Simulation summary

PBEsol run on ferroelectric orthorhombic HfO2, neutral oxygen interstitial (O_i), 24-atom cell, Hf-rich growth conditions finished: defect formation enthalpy ΔH_f = 7.17 eV
PBE+D3(BJ) run on zinc-blende AlAs, neutral aluminum on the arsenic site (AlAs), 32-atom cell, Al-rich growth conditions (remark: doubtful: it includes the strain energy of another functional's geometry) finished: defect formation enthalpy ΔH_f = 3.13 eV
PBEsol run on ordered Ge0.25Si0.75O2 [C2, no. 5], neutral silicon vacancy defect (VSi) (site 2 of 2), 24-site supercell, all Δμ = 0 relative to the elemental phases (remark: doubtful) finished: defect formation enthalpy ΔH_f = 16.03 eV
PET-OMat-S (machine-learned potential) run on MgGaN [P4/nmm, no. 129], neutral gallium on the magnesium site (GaMg), 24-site supercell, all Δμ = 0 relative to the elemental phases finished: defect formation enthalpy ΔH_f = 1.63 eV
PET-OMat-S (machine-learned potential) run on Ga3AlN4 [Cm], neutral Ga vacancy (site 2 of 3), 32-atom cell, from the pure elements finished: defect formation enthalpy ΔH_f = 6.86 eV
revPBE run on diamond cubic Si [Fd-3m, no. 227], neutral interstitial lithium (Li_i), 54-site supercell, all Δμ = 0 relative to the elemental phases finished: defect formation enthalpy ΔH_f = 0.42 eV
MACE-MPA-0+D3(BJ) (machine-learned potential) run on ordered Ti0.75Zr0.25O2 [Pmm2, no. 25], neutral oxygen vacancy defect (VO) (site 5 of 6), 48-site supercell, all Δμ = 0 relative to the elemental phases finished: defect formation enthalpy ΔH_f = 4.44 eV
SevenNet-l3i5 (machine-learned potential) run on CuPt-ordered GaP0.5As0.5, neutral interstitial copper (Cu_i), 28-site supercell, all Δμ = 0 relative to the elemental phases finished: defect formation enthalpy ΔH_f = 0.98 eV
PBE run on Cd2HgSeTe2 [P3m1, no. 156], neutral cadmium on the mercury site (CdHg), 24-site supercell, all Δμ = 0 relative to the elemental phases finished: defect formation enthalpy ΔH_f = -0.60 eV
PET-OMat-S (machine-learned potential) run on SrCuP [P63/mmc], neutral P vacancy, 24-atom cell, from the pure elements finished: defect formation enthalpy ΔH_f = 3.58 eV
PBEsol run on PtInAl [F-43m, no. 216], neutral platinum vacancy defect (VPt), 24-site supercell, all Δμ = 0 relative to the elemental phases finished: defect formation enthalpy ΔH_f = 2.19 eV
SCAN run on ordered Sn0.5Ge0.5 [P-3m1, no. 164], neutral germanium vacancy defect (VGe) (next to 1 Ge and 3 Sn), 32-atom cell, Ge-rich growth conditions (remark: doubtful: it includes the strain energy of another functional's geometry) finished: defect formation enthalpy ΔH_f = 1.68 eV
PET-OMAD-S (machine-learned potential) run on BeZn3S4 [R3m, no. 160], neutral zinc vacancy defect (VZn) (site 2 of 3), 32-site supercell, all Δμ = 0 relative to the elemental phases finished: defect formation enthalpy ΔH_f = 3.97 eV
LDA run on ordered HgS0.5Se0.5 [P-4m2, no. 115], neutral sulfur vacancy defect (VS), 32-site supercell, all Δμ = 0 relative to the elemental phases (remark: doubtful: it includes the strain energy of another functional's geometry) finished: defect formation enthalpy ΔH_f = 2.72 eV
LDA run on δ-MoN [P63mc, no. 186], neutral nitrogen vacancy defect (VN) (site 2 of 2), 32-atom cell, N-rich growth conditions (remark: doubtful: it includes the strain energy of another functional's geometry) finished: defect formation enthalpy ΔH_f = 2.75 eV
PBE run on Ti2NbTa2C5 [Cm], neutral Ti vacancy (site 2 of 2), 30-atom cell, from the pure elements finished: defect formation enthalpy ΔH_f = 5.90 eV